DFT results

We ran PBEsol on r2SCAN geometries on a recoiling B atom in BN (F-43m) (bonded to 4 N, 184-atom cell at 0 K, kicked along [1 1 0.17], 28° from pointing at a bonded neighbour, on a line that passes 0.3 Å from the B atom 2.5 Å ahead, one trajectory after a recoil of 51.4 eV) (remark: not checked against measurements) and found that its potential energy over the perfect crystal's (at the trajectory's highest frame) is 39.40 eV. When the As PKA in ordered In0.5Ga0.5As (CuAu-ordered zinc blende, struck atom bonded to 2 Ga and 2 In, 144-atom supercell at 0 K, kick about 3° off [111] and 70° off the nearest bond, aimed 2.2 Å wide of the As atom 3.3 Å ahead, single trajectory following a 9.95 eV recoil) is calculated with PBEsol on r2SCAN geometries (remark: not checked against measurements), the potential energy over the perfect crystal's (at the trajectory's highest frame) is 7.43 eV.